Computed values

r2SCAN meta-GGA predicts that the (2-1-13) surface plane of Al3FeO6 in R3, no. 146 has a surface energy of 1.84 J/m². r2SCAN+rVV10 gives the (121) surface of Hg2GeTe2Se2 in C2 a surface energy of 0.42 J/m².